According to r2SCAN, the recoil ejection of TiO2 from the surface of O-substituted TiN(100) (5.6 O per nm² on N sites), initially bare (whole-group outward normal kick of TiO2 (shared ligands counted), surface bonds 3 Ti-N + 8 O-Ti, Ti depth 0.27 Å below the highest atom, 0.71 nm² cell at 0 K) has an average net atomic charge (Bader) per Ti atom bonded to it before the recoil is applied of 1.70 e.